DFT results

formula & symmetry & system & functional & result & experimental value \\
\hline
Ni3Fe & Fm-3m, cubic & - & LDA & N(E) within ~0.4 eV of E_F 1.206 states/eV per atom; spin polarization ratio near the Fermi energy -40.25 %; largest atomic spin magnetic moment 2.606 Bohr magnetons & Ni3Fe (phase not stated): ordered moment 2.97 μB (for Fe, ordered alloy, order about 0.9 assumed, neutron diffraction) \\
W2Ta4CN5 & Pm, monoclinic & substitutional S impurity at the N site (SN) (site 5 of 5), 1 in 10 & revTPSS & N(E) within ~0.4 eV of E_F 0.327 states/eV per atom & - \\